With PBEsol on HSE06 bands with spin–orbit coupling, we obtain for rock salt MgSe (under biaxial strain of -1% in the (001) plane) a direction-averaged μ_e at 300 K of 145.5 cm²/(V s), a mean μ_e in the strained plane at 300 K of 139.5 cm²/(V s), an electron mobility μ_e normal to the strain plane at 300 K of 157.4 cm²/(V s), a hole mobility μ_h at 300 K (averaged over directions) of 28.03 cm²/(V s), a 300 K average hole mobility in the plane of the applied strain of 25.11 cm²/(V s) and a component of the hole mobility tensor normal to the strained plane at 300 K of 33.88 cm²/(V s).
Calculations on Mg₃N₂ [P6₃/mmc] (under biaxial strain of -1.5% in the (0001) plane) with SevenNet-0 (machine-learned potential) (remark: without LO-TO splitting) yield a highest phonon wavenumber at q = 0 (without LO–TO splitting) of 654 1/cm.
With GGA-PBEsol, we obtain for LiBC [P6̄m2] a formation energy of -0.38 eV per atom.
With PET-MAD-S 1.6 (machine-learned potential), we obtain for Be2CdSe2Te [Cmc21] a volume of 22.1 Å³ per atom.
Calculations on NbAs [I4₁md] with r²SCAN yield an a-axis lattice constant of 3.457 Å, a c lattice constant of 11.76 Å, a crystal density of 7.934 g/cc, a mean nearest-neighbour distance of 2.623 Å and a mean interatomic distance between arsenic and its 6 nearest neighbouring atoms of 2.627 Å. As measured, it has a = 3.452, c = 11.68 Å (NbAs type) and a density of 7.93 g/cm³ (tetragonal).
Calculations on brookite TiO₂ [Pbca] (applied [100]–[001] shear of +4.5%) with N12 yield a strain energy per atom of 6.841 meV per atom and a τ_shear of 4.585 GPa.
Calculations on Au₂Cu [I4/mcm] with SevenNet-0 (machine-learned potential) yield a formation energy of 0.01 eV per atom.
Calculations on ordered CaS₀.₇₅Se₀.₂₅ [P4/mmm] (under an applied pressure of 0.5 GPa) with HSE yield a volume of 23.7 Å³ per atom.
Calculations on chalcopyrite MgSiAs2 [I-42d] (+1.5% biaxial strain in the (001) plane) with HSE yield a strain perpendicular to the (001) plane of -2.171 %.
With r²SCAN, we obtain for Co₇Al [Fm3̄m] a lowest zone-center optical phonon frequency (negative if imaginary) of 136.3 1/cm.
Calculations on MgMnPt₂ [Pmmm] (under an applied pressure of 3 GPa) with HSE yield a net magnetic moment μ of 0.00 μB per atom.
With HSE06+BSE, we obtain for anticotunnite Li₂S (under biaxial strain of -1% in the (100) plane) an index of refraction at 589 nm (excitons included) of 2.390.